DFT results

amorphous InGaZnO4 with a low mass density of 4.75 g cm⁻³, O atom (bonded to 1 In and 3 Zn at 1.83 to 2.43 Å), no defects, quench #6 by r2SCAN with semicore states (remark: such values missed their lab check; a learned potential made the glass) => ¹⁷O quadrupolar coupling constant C_Q -3.54 MHz